Compound	Space group	System	Functional	Energy relative to the P-3m1 ordering with 29% unlike pairs [meV/atom]
Y2Ge2Te5	P3m1	P3m1 order with 43% unlike pairs	rVV10	17.70